DFT results

formula	symmetry	system	functional	calculated band gap Eg [eV]
Fe2P-type Pd₂Ge	-	(101̄0) face, film thickness 5.8 Å	PBE	0.00
ordered K₀.₅Rb₀.₅Au	Fm3̄m	-	r2SCAN+rVV10	0.39